First-principles data

## Mn at the symmetric Σ5 (210)[001] tilt GB in Mo (bcc), substitutional at Mo site, 1.13 solute atoms/nm²
r2SCAN meta-GGA results
shortest Mn-Mo distance: 2.48 Å
Bader charge of the Mn solute: -0.07 e
expansion normal to the boundary, relative to the clean one: -0.04 Å